Simulation summary

Formula; Symmetry; Functional; Result
RbK₂ZnH₅; I4/mcm, #140; DFT (r2SCAN); "mean Bader charge (Rb) 0.80 e; mean Bader charge (K) 0.80 e; mean Bader charge (Zn) 0.59 e; mean Bader charge (H) -0.60 e"
SrTe₃O₈; P4₂/m, #84; DFT (r2SCAN); "mean Bader charge (Sr) 1.67 e; mean Bader charge (Te) 2.79 e; mean Bader charge (O) -1.26 e"
CrZn3; I4/mmm; DFT (r2SCAN); "mean Bader charge (Cr) 0.56 e; mean Bader charge (Zn) -0.19 e"
Na₂GeP₂; Ibam, #72; DFT (r2SCAN); "mean Bader charge (Na) 0.84 e; mean Bader charge (Ge) 0.67 e; mean Bader charge (P) -1.18 e"
AlSiAs₃; Pnma, #62; DFT (r2SCAN); "mean Bader charge (Al) 2.02 e; mean Bader charge (Si) 1.21 e; mean Bader charge (As) -1.07 e"
MgZnGa₃; P2₁/m, #11; DFT (r2SCAN); "mean Bader charge (Mg) 1.54 e; mean Bader charge (Zn) -0.53 e; mean Bader charge (Ga) -0.33 e"
Y₃PdIn₂Al₃; P6̄2m, #189; DFT (r2SCAN); "mean Bader charge (Y) 1.58 e; mean Bader charge (Pd) -2.50 e; mean Bader charge (In) -1.79 e; mean Bader charge (Al) 0.45 e"
La7Pd5In6Ge3; P-6; DFT (r2SCAN); "mean Bader charge (La) 1.46 e; mean Bader charge (Pd) -1.08 e; mean Bader charge (In) -0.29 e; mean Bader charge (Ge) -1.01 e"
RhPt6Au; P4/mmm; DFT (r2SCAN); "mean Bader charge (Rh) 0.36 e; mean Bader charge (Pt) -0.07 e; mean Bader charge (Au) 0.03 e"
FrLiSO₃·2H₂O; Cm, #8; DFT (r2SCAN); "mean Bader charge (Fr) 0.91 e; mean Bader charge (Li) 0.90 e; mean Bader charge (H) 0.63 e; mean Bader charge (S) 2.59 e; mean Bader charge (O) -1.38 e"
Mg4GaSn; C2/m; DFT (r2SCAN); "mean Bader charge (Mg) 1.27 e; mean Bader charge (Ga) -2.40 e; mean Bader charge (Sn) -2.67 e"
K₂TeI₄Cl₂; C2/m, #12; r2SCAN+rVV10; "mean Bader charge (K) 0.87 e; mean Bader charge (Te) 1.22 e; mean Bader charge (I) -0.43 e; mean Bader charge (Cl) -0.62 e"
Sc₄NiRu₃; P4/mmm, #123; DFT (r2SCAN); "mean Bader charge (Sc) 1.48 e; mean Bader charge (Ni) -1.14 e; mean Bader charge (Ru) -1.59 e"
SrMg₃Sn₂; C2/m, #12; DFT (r2SCAN); "mean Bader charge (Sr) 1.39 e; mean Bader charge (Mg) 1.39 e; mean Bader charge (Sn) -2.78 e"
C₄H₁₀AuO₂PSe₂; Iba2, #45; r2SCAN+rVV10; "mean Bader charge (Au) 0.02 e; mean Bader charge (H) 0.04 e; mean Bader charge (C) 0.20 e; mean Bader charge (P) 2.07 e; mean Bader charge (O) -1.36 e; mean Bader charge (Se) -0.29 e"
Ca₂Zn₃Ga₅; Ibam, #72; DFT (r2SCAN); "mean Bader charge (Ca) 1.39 e; mean Bader charge (Zn) -0.30 e; mean Bader charge (Ga) -0.37 e"